First-principles data

* amorphous oxide of Ga and Zn in the atomic ratio 1:1, O atom (bonded to 2 Ga and 2 Zn; 3.92 Å from the defect) at an O vacancy holding two H (charge 0; as two H on metals; the missing O was bonded to 2 Ga and 1 Zn; nearest metals Ga at 1.8 Å, Ga at 1.9 Å, Zn at 2.4 Å, Zn at 2.6 Å and Ga at 3.4 Å): HSE06 on r2SCAN geometries (remark: such values missed their lab check; a learned potential made the glass; includes a lasting rearrangement of the glass; the sign means little, as η is near 1) ¹⁷O NMR quadrupolar coupling parameter C_Q -3.04 MHz
* α-cristobalite SiO2(101) with a single-silanol density of 4.9 nm⁻², band of the Hf-O stretch of OH bonded to Hf (mixed with the bend of OH bonded to Hf; the lower in wavenumber of 2 such; one mode per cell) at the reacting site before the step O-Hf(C5H5)(OH)2* + H2O → O-Hf(OH)3* + CpH (earlier: HfCp(NMe2)3 binds at O-H and loses NMe2 as HNMe2, then H2O replaces the grafted group's NMe2 with OH, releasing HNMe2 (twice)), computational cell 1.6 nm² in area: r2SCAN+rVV10 ⟨d⟩ of the stretching bonds 1.978 Å, bond-parallel Cartesian force constant k_∥ between the two bonded atoms 18.0 eV/Å²
* N dangling bond (backed by two Si) with added Cl near the interface of nitrided SiO2 on Si(001), 2.0 Å deep in a-SiO2, measured from interface 2: DFT (r2SCAN) (remark: one site in one model; the site was built around H, so may be tight; a lower structure may be missing; not checked against measurements) binding energy relative to an isolated Cl atom with the Fermi level at the Si valence band maximum (positive = bound) 0.97 eV, binding energy relative to an isolated Cl atom with the Fermi level at Si midgap (positive = bound) 0.59 eV, dissociation energy to release a free Cl atom with the Fermi level at the CBM of Si (positive if bound) 0.21 eV
* elementary step CH3CCCHCCHCH* → CHCHCCHC* + CH3C* on CoSi2(110) with mixed Co/Si termination: rev-vdW-DF2 (remark: this method missed its lab check) E_a from the adsorbed reactant 1.07 eV
* clean monoclinic HfO2(001) surface, surface O atom (bonded to 2 Hf; 0.1 Å below the adsorbate-free surface's top heavy atom) beside intact adsorbed SiMe3(NHSiMe3), coverage 0.95 × 10¹⁴ cm⁻²: r2SCAN ΔSCF on r2SCAN+rVV10 geometries (remark: its lab check passed, but had no case like this; the surface is metastable, as it has a lower form; at best metastable, as a reacted form is lower; a bond of the surface opens) O 1s core ionization energy (relative to the vacuum level of the surface with no adsorbate, calibrated using one experimental peak) 534.92 eV, O 1s binding energy shift relative to the substrate peak -1.13 eV, initial-state O 1s chemical shift referenced to the substrate signal -1.13 eV, relaxation contribution to the O 1s chemical shift with respect to the substrate peak 0.00 eV
* the reaction HCOOH* → COOH* + H* on Rh(111) precovered with 1.9 (Cp) per nm², 1.57 nm² cell: RPBE//rev-vdW-DF2 reverse barrier referenced to the products adsorbed separately 0.93 eV
* Si(100)-(2×1):Cl with one Cl on each dimer atom, etch step (*O)2(*SiCl)SiCl + Cl(g) → (*O)(*SiCl)SiCl2 + *O• (Cl• breaking the Si-O back bond, from the Si side; O inserted in two of its back bonds), periodic surface cell, 1.18 nm² in area: HSE06-D3(BJ)//r2SCAN+rVV10 (remark: this method missed its lab check on barriers; a lower path may exist; any barrier to the etchant's arrival is left out; its electronic state is in doubt; other bonds change too; semilocal DFT tends to lower or remove radicals' barriers; the saddle covers only a later part of the step; the saddle covers only part of the step) energy barrier for the back reaction 1.33 eV
* adsorbed SiH4 on Mo(321) with preadsorbed Br at 6.3 atoms/nm², slab area 1.11 × 10⁻¹⁴ cm² per cell: rev-vdW-DF2 (remark: the layer rearranges into a higher form than its reference, and a lower one may exist; an adsorbed state may be short-lived; it may split as it lands) Bader charge on the adsorbate (net) -0.52 e, work-function difference between the surface with and without the adsorbate 0.01 eV, upper end of the adsorbate's harmonic vibrational spectrum 2146 cm⁻¹
* an O vacancy near the interface of SiO2 on 4H-SiC(1-100), 5.5 Å into the amorphous SiO2 from interface 1, at a site bonded to 2 Si: HISS (remark: one site in one model; a metastable level in HSE06; the same calculation in HSE06 missed its lab check) (+2/+1) charge transition level above the VBM of 4H-SiC 1.15 eV, (+1/0) charge transition level above the VBM of 4H-SiC 0.62 eV
* otherwise clean InP(111)A 2×2 surface, reaction Cl* + H* → HCl(g) (recombinative desorption) at two bonded surface atoms (In-Cl and P-H), slab model with a 1.80 nm² lateral cell: HSE06-D3(BJ)//r2SCAN+rVV10 (remark: r2SCAN+rVV10 missed its lab check on barriers) activation energy 1.26 eV, E_a,rev (from adsorbed products) 0.18 eV, energetic span δE, max(E_j − E_i) with state j after state i, desorption included 1.48 eV
* the reaction C2H6* → 2 CH3* on Al-terminated NiAl(100): optB88-vdW//rev-vdW-DF2 (remark: the same calculation in rev-vdW-DF2 missed its lab check) E_a from the adsorbed reactant 2.07 eV, transition-state energy relative to the gas-phase reactant 1.84 eV
* cubic BN in F-43m, cubic, V_B–H_i complex, charge +1, spin 3/2, about C3v symmetry, nucleus: N with 1 H at 1.03 Å and 3 B at 1.56 Å, 2.78 Å from the atom with the most spin: hybrid DFT (HSE06) (remark: a state with opposed spins is lower; not HSE06's ground state) spin-up minus spin-down p occupation in the atom's PAW sphere 0.066 electrons
* orthorhombic PbZrO3 in Pbam, orthorhombic, point defect Fe_Pb, Wyckoff site 4g, coordinated by 4 O atoms, average bond length 2.50 Å: DFT (r2SCAN) (remark: this charge state isn't settled) nearest-neighbor Fe-O distance (charge state -4) 1.97 Å, iron displacement from the lattice site in the -4 charge state 1.61 Å
* monoclinic ZrO2 in P21/c, Nb on Zr's site, charge -1, spin 1, about C1 symmetry, nucleus: Zr with 7 O at 2.07 to 2.26 Å, 3.43 Å from the atom with the most spin: hybrid DFT (HSE06) integrated spin magnetization in the atom's Voronoi volume 0.009 electrons, site-projected net spin of s character (PAW sphere) 0.002 electrons, d-orbital spin population in the atom's PAW sphere 0.006 electrons
* reaction Pt(CH3)2(CO)2* → Pt(CH2)(CH3)(CO)2* + H* on Si-terminated PtSi(011) (axes b < a < c) precovered with 2.5 H per nm², slab area 1.58 × 10⁻¹⁴ cm² per cell: harmonic transition-state theory on r2SCAN+rVV10//rev-vdW-DF2 (remark: the same calculation in rev-vdW-DF2 missed its lab check on clean surfaces' barriers; it may split as it lands; may be too fast, as any rise to the separated fragments isn't counted) log10(k_f/s⁻¹) at 200 °C 0.0, log10(k_f/s⁻¹) at 300 °C 2.2, log10(k_f/s⁻¹) at 400 °C 3.8
* cubic diamond (C), B_C–S_C complex, charge 0, spin 1/2, about Cs symmetry, nucleus: C with 4 C at 1.53 to 1.56 Å, 2.98 Å from the atom with the most spin, mean of 2 alike: r2SCAN on HSE06 geometries (remark: in a test radical the isotropic part was over 25% off the all-electron value) ¹³C Fermi contact term a 30.3 MHz, dipolar part of the ¹³C hyperfine interaction, (A∥ − A_iso)/2 0.83 MHz